normal Al–O bond near the Al2O3/Ge interface on the (001) face, 0.9 Å into the amorphous Al2O3 from interface 1, the upper (001) face of Ge against Al2O3, total charge 0, reaction: Al-O + H2O → Al-OH + H-O by HISS (remark: one path at one site in one model; an end point may not be fully relaxed; the path dips below its start; not checked against measurements) → IS energy referenced to the separated reactants, neutral site and gas-phase H2O -0.18 eV
V_O near the SiO2/4H-SiC interface, polar (0001) and (000-1) faces, 1.2 Å into the amorphous SiO2 from interface 2, the C face, (000-1), of 4H-SiC against SiO2, total charge 0, reaction: Si-Si + H2O → Si-OH + H-Si by HSE06 (remark: one path at one site in one model; not checked against measurements) → IS energy referenced to the separated reactants, neutral site and gas-phase H2O -0.34 eV, ΔEFS vs. neutral site + H2O(g) -2.54 eV